Calculated properties

[r2SCAN+SOC] Hf3TiCN3 (#221): density of electronic states g(E) within roughly 0.2 eV on either side of the Fermi level = 0.356 states/eV per atom